Computed values

According to r2SCAN, TaAuAl2 (P4/mmm) has an average QTAIM atomic volume of Ta of 19.1 Å^3, an average QTAIM atomic volume of Au of 24.9 Å^3 and an average QTAIM atomic volume of Al of 10.0 Å^3.